Computed values

DD-PBE0 run on SrPtO3 (P63mc) finished: computed band gap = 4.32 eV
MACE-MPA-0 (machine-learned potential) run on NaSbS (P21/m, monoclinic) finished: compression modulus = 19 GPa
GGA-PBEsol run on Cd2Si2PSb3 (C2, monoclinic) finished: compression modulus = 57 GPa
DFT-LDA run on Co6Lu2YCa3 (Cmmm, orthorhombic) finished: computed band gap = 0.00 eV
r²SCAN run on Cu2RuTa (I4/mmm, tetragonal) finished: (ρλ)_ab = 10.48 10⁻¹⁶ Ω m², bulk resistivity × MFP, c direction = 25.65 10⁻¹⁶ Ω m²
GGA-PBEsol run on In3BAl2Sb6 (Pmm2, orthorhombic) finished: min. optical phonon freq. at Γ (imag. as negative) = 33.86 1/cm
HSE run on AlNi2 (Cmc21, orthorhombic) finished: min. optical phonon freq. at Γ (imag. as negative) = 82.09 1/cm
HSE run on Na3PS4 (Pmn21, orthorhombic), lattice parameters set to Ag3PS4 values finished: ⟨d_NN⟩ = 2.311 Å, mean bond length between the Na site and its 4 nearest neighbours = 2.804 Å
PET-MAD-S 1.6 (machine-learned potential) run on ZnHg4S4Te (Imm2, orthorhombic) finished: atomic volume = 26.3 Å3/atom
GGA-PBEsol run on Mn2FeSi (F-43m) (remark: not the ground state; doubtful) finished: elastic modulus C12 = 188.2 GPa, elastic modulus C44 = 184.8 GPa, largest local magnetic moment (spin contribution) = 2.208 μB, Poisson's ratio (Voigt–Reuss–Hill average) = 0.261, longitudinal acoustic velocity (polycrystalline average) = 7.693 km s⁻¹, isotropic aggregate V_S = 4.374 km s⁻¹
GGA-PBEsol run on Nb5Zn (P-62m) finished: ΔE_f = 0.22 eV atom⁻¹
WC run on BaPdO3 (C2/m) finished: E − E(P63mc) = 0.11 meV atom⁻¹
HSE06+BSE run on Zn2ScSbO6 (R3, rhombohedral) finished: index of refraction at 589 nm (excitons included) = 2.059
r2SCAN+D3(BJ)-ATM run on Pd5Ti3 (P4/mmm, tetragonal), (110) plane strained biaxially by +1.6% finished: density of states within about 0.2 eV of the Fermi energy = 0.655 states/eV per atom
r²SCAN run on Al4In2AsPSb4 (Cm, monoclinic) finished: largest normal-mode wavenumber at the simulation cell's Brillouin-zone center = 341.7 1/cm, mixing energy relative to InAl2PSb2 and InAl2AsSb2 in the P3m1 structure = -0.324 meV atom⁻¹
GGA-PBEsol run on BiCsTe2 (R3m, rhombohedral) (remark: doubtful) finished: average high-frequency dielectric constant = 11.42, directionally averaged lattice thermal conductivity κ_L at 300 K = 1.235 W/m·K, lattice thermal conductivity perpendicular to the c axis at 300 K = 1.345 W/m·K, κ_L along the c axis at 300 K = 1.015 W/m·K, mean κ_lat of the monoisotopic crystal at T = 300 K = 1.239 W/m·K, orientationally averaged refractive index in the long-wavelength limit = 3.379